First-principles data

r²SCAN on r²SCAN+rVV10 geometries gives substitutional Sr on the Zn site at the 180° domain wall lying in the (21$\bar{3}$0) plane of wurtzite ZnO (IDB* structure, kink-kink separation 2.5 cells, kink-mediated wall motion using the existing kinks, defect charge state q = 0, areal density 1/(89 Å²) on the wall) (remark: not checked against measurements) a ΔE‡ of the domain-wall step through the defect, easier direction of 0.383 eV, a barrier to the wall stepping through the defect in the less favourable direction of 0.395 eV, an overall barrier to wall passage through the defect, lower-barrier direction of 0.679 eV, an overall migration barrier of the domain wall past the defect in the harder direction of 0.695 eV and a pristine-wall migration barrier for the same area of wall of 0.486 eV.
rev-vdW-DF2 predicts that COH adsorbed on Cu(111) has a closest C(ads)–Cu(surf) contact of 1.91 Å, an adsorbate C–O bond length of 1.33 Å and an adsorbate O–H bond length of 0.98 Å.
harmonic transition-state theory on r²SCAN+rVV10//rev-vdW-DF2 gives *AlClI → *AlI + *Cl on the Al/Rh-terminated RhAl(110) facet (remark: the same calculation in rev-vdW-DF2 missed its lab check on barriers; a pose with a barely broken bond is lower; a lower path, on which other bonds change too, may exist) a log10 of the forward rate constant in s⁻¹ at 200 °C of 6.3, a log10 of the forward rate constant in s⁻¹ at 300 °C of 7.3 and a log10 of the forward rate constant in s⁻¹ at 400 °C of 8.1.
ωB97M-V//ωB97X-D3(BJ) predicts that loss of F⁺ from gas-phase GaF$_2$(OH)⁺ leaving neutral GaF(OH) (remark: not checked against measurements) has an E$_{diss}$ at 0 K of 10.75 eV.